DFT results

Compound; System; Method; Remark; Result
Si in place of one W atom 1.2 Å below the Si-terminated tetragonal WSi2(112) surface; Si displaced from the lattice site after relaxation; rev-vdW-DF2; this method missed its lab check on pure metals; "formation energy of substitutional Si on the W site (referenced to the elemental solids) 2.66 eV; E_seg (vs. equivalent site 5.1 Å deep, negative when this site is preferred) -0.84 eV"
Mo in place of one N atom in the top plane of the TiN(100) surface; Mo displaced from the lattice site after relaxation; r2SCAN+rVV10 on rescaled rev-vdW-DF2 geometries; the same calculation in rev-vdW-DF2 missed its lab check on pure metals; "substitution energy (Mo taken from solid Mo, N returned to gaseous NH3 minus 3/2 H2) 5.26 eV; E_seg (vs. equivalent site 4.3 Å deep, negative when this site is preferred) -5.16 eV"
Al in place of one Mo atom 0.1 Å below the Mo/Si-terminated tetragonal MoSi2(110) surface; -; RPBE on rescaled rev-vdW-DF2 geometries; the same calculation in rev-vdW-DF2 missed its lab check on pure metals; "formation energy of substitutional Al on the Mo site (referenced to the elemental solids) 0.81 eV; E_seg (vs. equivalent site 4.6 Å deep, negative when this site is preferred) -2.37 eV"
single Ir-for-Cu substitution 3.5 Å under the terminating Al plane of θ-CuAl2(001); -; BEEF-vdW on rescaled rev-vdW-DF2 geometries; the same calculation in rev-vdW-DF2 missed its lab check on pure metals; formation energy of substitutional Ir on the Cu site (referenced to the elemental solids) -1.73 eV
Si_Ir in IrAl(110) (Al/Ir-terminated, site depth 4.4 Å); -; RPBE on rescaled rev-vdW-DF2 geometries; the same calculation in rev-vdW-DF2 missed its lab check on pure metals; formation energy of substitutional Si on the Ir site (referenced to the elemental solids) 2.91 eV
Ga substituting for one Cu atom at a depth of 3.7 Å in Cu(110); -; rev-vdW-DF2; this method missed its lab check on pure metals; substitutional incorporation energy (Ga source: gaseous GaH3 minus 3/2 H2, Cu sink: crystalline Cu) -1.83 eV
Cu in place of one Ir atom in the top plane of the stepped Ir(211) surface; -; rev-vdW-DF2; this method missed its lab check on pure metals; "formation energy of substitutional Cu on the Ir site (referenced to the elemental solids) -0.50 eV; E_seg (vs. equivalent site 4.6 Å deep, negative when this site is preferred) -1.09 eV"
one arsenic atom incorporated on the cobalt sublattice of CoSi2 at 0.7 Å below the silicon-terminated (111) face; As displaced from the lattice site after relaxation; RPBE on rescaled rev-vdW-DF2 geometries; "the same calculation in rev-vdW-DF2 missed its lab check on pure metals; the thin clean slab is slightly more stable with its upper planes slid"; "substitutional formation energy E_f (μ_As from gaseous AsH3 minus 3/2 H2, μ_Co from ferromagnetic solid Co) 0.61 eV; E_seg (vs. equivalent site 3.8 Å deep, negative when this site is preferred) -1.23 eV"
one gallium atom incorporated on the platinum sublattice of PtSi at 4.0 Å below the silicon-terminated (011) face; shortest axis b, longest axis c; rev-vdW-DF2; this method missed its lab check on pure metals; substitutional incorporation energy (Ga source: gaseous GaH3 minus 3/2 H2, Pt sink: crystalline Pt) 1.01 eV
Cl in place of one Ni atom 4.4 Å below the Ni-terminated δ-Ni2Si(100) surface; axes b < a < c; rev-vdW-DF2; "this method missed its lab check on pure metals; the clean slab may be magnetic; metastable, as a structure with a displaced host atom lies lower"; substitutional defect formation energy E_f (Cl source: gaseous HCl − ½ H2, Ni sink: ferromagnetic solid Ni) 4.80 eV
Mo in place of one Si atom 5.1 Å below the Si-terminated C49-TiSi2(021) surface; axes a < c < b; RPBE on rescaled rev-vdW-DF2 geometries; "the same calculation in rev-vdW-DF2 missed its lab check on pure metals; the real surface would probably be partly covered by its own adatoms"; formation energy of substitutional Mo on the Si site (referenced to the elemental solids) 2.06 eV
Hf substituting for one Pd atom at a depth of 2.3 Å in Pd(111); -; BEEF-vdW on rescaled rev-vdW-DF2 geometries; the same calculation in rev-vdW-DF2 missed its lab check on pure metals; "formation energy of substitutional Hf on the Pd site (referenced to the elemental solids) -4.37 eV; E_seg (vs. equivalent site 4.5 Å deep, negative when this site is preferred) -0.29 eV"
N in place of one Ru atom 4.2 Å below the Ru(0001) surface; N relaxes off the site; BEEF-vdW on rescaled rev-vdW-DF2 geometries; the same calculation in rev-vdW-DF2 missed its lab check on pure metals; substitutional incorporation energy (N source: gaseous NH3 minus 3/2 H2, Ru sink: crystalline Ru) 4.20 eV
Al_Ni defect at a site 2.0 Å under the (111) surface of ferromagnetically ordered Ni; -; RPBE on rescaled rev-vdW-DF2 geometries; the same calculation in rev-vdW-DF2 missed its lab check on pure metals; "Al_Ni defect formation energy (μ_Al from solid Al, μ_Ni from ferromagnetic bulk Ni) -1.58 eV; E_seg (vs. equivalent site 4.0 Å deep, negative when this site is preferred) -0.11 eV"
Al in place of one Co atom 4.1 Å below the Al/Co-terminated CoAl(110) surface; -; RPBE on rescaled rev-vdW-DF2 geometries; the same calculation in rev-vdW-DF2 missed its lab check on pure metals; Al_Co defect formation energy (μ_Al from solid Al, μ_Co from ferromagnetic bulk Co) 1.64 eV
Ge in place of one Co atom 0.9 Å below the Co/Si-terminated CoSi(100) surface; Ge relaxes off the site; RPBE on rescaled rev-vdW-DF2 geometries; "the same calculation in rev-vdW-DF2 missed its lab check on pure metals; the clean slab may be magnetic"; Ge_Co defect formation energy (μ_Ge from solid Ge, μ_Co from ferromagnetic bulk Co) 0.72 eV
Cl in place of one Si atom 3.2 Å below the Si-terminated Mo3Si(110) surface; -; RPBE on rescaled rev-vdW-DF2 geometries; the same calculation in rev-vdW-DF2 missed its lab check on pure metals; substitution energy of Cl for Si (Cl referenced to gas-phase HCl minus ½ H2, Si to solid Si) 5.74 eV
Mg in place of one Mo atom 4.0 Å below the stepped Mo(321) surface; -; rev-vdW-DF2; this method missed its lab check on pure metals; formation energy of substitutional Mg on the Mo site (referenced to the elemental solids) 0.78 eV
N_Si in NiSi(111) (Ni/Si-terminated, site depth 0.3 Å); c > a > b cell setting, N does not stay on the site when relaxed; r2SCAN+rVV10 on rescaled rev-vdW-DF2 geometries; the same calculation in rev-vdW-DF2 missed its lab check on pure metals; "substitutional incorporation energy (N source: gaseous NH3 minus 3/2 H2, Si sink: crystalline Si) 1.86 eV; E_seg (vs. equivalent site 4.9 Å deep, negative when this site is preferred) -2.18 eV"
Ni substituting for one Al atom at a depth of 1.1 Å in Al-terminated Al3Ta(110); -; RPBE on rescaled rev-vdW-DF2 geometries; the same calculation in rev-vdW-DF2 missed its lab check on pure metals; "energy change on replacing one Al with Ni (solid Al and ferromagnetic solid Ni reservoirs) 0.42 eV; E_seg (vs. equivalent site 4.0 Å deep, negative when this site is preferred) -0.14 eV"
substitutional Ag at the Si site 1.4 Å below the Si-terminated (011) surface of MnP-type RhSi; c > a > b cell setting, Ag does not stay on the site when relaxed; r2SCAN+rVV10 on rescaled rev-vdW-DF2 geometries; the same calculation in rev-vdW-DF2 missed its lab check on pure metals; "formation energy of substitutional Ag on the Si site (referenced to the elemental solids) 2.92 eV; E_seg (vs. equivalent site 4.2 Å deep, negative when this site is preferred) -0.75 eV"
Cu_W substitutional defect in amorphous W2C; averaged over sites; RPBE on r2SCAN geometries; "not checked against measurements; a learned potential made the glass"; ΔE_sub, reference: bulk Cu, bulk W 0.65 eV
one hydrogen atom incorporated on the ruthenium sublattice of RuAl at 1.3 Å below the aluminum-terminated (100) face; H sits at the side of the vacancy, whose formation is included; RPBE on rescaled rev-vdW-DF2 geometries; the same calculation in rev-vdW-DF2 missed its lab check on pure metals; "substitution energy (H taken from gaseous ½ H2, Ru returned to solid Ru) 1.53 eV; E_seg (vs. equivalent site 4.3 Å deep, negative when this site is preferred) 0.04 eV"
Si in place of one N atom 2.4 Å below the N-terminated ε-TaN(10-11) surface; -; r2SCAN+rVV10 on rescaled rev-vdW-DF2 geometries; the same calculation in rev-vdW-DF2 missed its lab check on pure metals; "substitution energy (Si taken from solid Si, N returned to gaseous NH3 minus 3/2 H2) 5.43 eV; E_seg (vs. equivalent site 4.8 Å deep, negative when this site is preferred) -0.49 eV"
C substituting for one W atom at a depth of 2.2 Å in W(110); C displaced from the lattice site after relaxation; RPBE on rescaled rev-vdW-DF2 geometries; the same calculation in rev-vdW-DF2 missed its lab check on pure metals; "substitutional incorporation energy (C supplied by gaseous CH4 minus 2 H2, displaced W going to crystalline W) 4.13 eV; E_seg (vs. equivalent site 4.4 Å deep, negative when this site is preferred) -0.36 eV"
stepped Rh(211) with one Rh atom at a depth of 4.5 Å replaced by Cu; -; BEEF-vdW on rescaled rev-vdW-DF2 geometries; the same calculation in rev-vdW-DF2 missed its lab check on pure metals; formation energy of substitutional Cu on the Rh site (referenced to the elemental solids) 0.36 eV
Ag_Cu substitutional defect in amorphous Cu50Zr50; averaged over sites; PBEsol on r2SCAN geometries; "not checked against measurements; a learned potential made the glass"; ΔE_sub, reference: bulk Ag, bulk Cu 0.47 eV
Rh_Ta substitutional defect in amorphous Ru50Ta50; averaged over sites; r2SCAN; "not checked against measurements; a learned potential made the glass; only 2 sites gave a value"; ΔE_sub, reference: bulk Rh, bulk Ta -0.11 eV
Y_Ta substitutional defect in amorphous TaN; averaged over sites; r2SCAN; "not checked against measurements; a learned potential made the glass"; ΔE_sub, reference: bulk Y, bulk Ta -0.48 eV
Ga in place of one Al atom in the top plane of the Al-terminated Al3Ti(110) surface; -; rev-vdW-DF2; this method missed its lab check on pure metals; "substitutional incorporation energy (Ga source: gaseous GaH3 minus 3/2 H2, Al sink: crystalline Al) -1.72 eV; E_seg (vs. equivalent site 5.4 Å deep, negative when this site is preferred) -0.24 eV"
Sb_Al in Al3Sc(111) (Al/Sc-terminated, site depth 2.5 Å); -; rev-vdW-DF2; this method missed its lab check on pure metals; "substitutional incorporation energy (Sb source: gaseous SbH3 minus 3/2 H2, Al sink: crystalline Al) -1.29 eV; E_seg (vs. equivalent site 4.9 Å deep, negative when this site is preferred) -0.28 eV"
Al on Ti's site in amorphous Ti42Si8N50; mean over sites; RPBE on r2SCAN geometries; "not checked against measurements; a learned potential made the glass"; ΔE_sub, reference: bulk Al, bulk Ti 1.11 eV